DFT results

Within PBEsol, a Be atom occupying a B lattice site (Be_B) in zinc-blende boron phosphide (F4̄3m, no. 216) (defect charge of -1) is found to have an on-site IFC of Be (isotropic) of 16.1 eV/Å².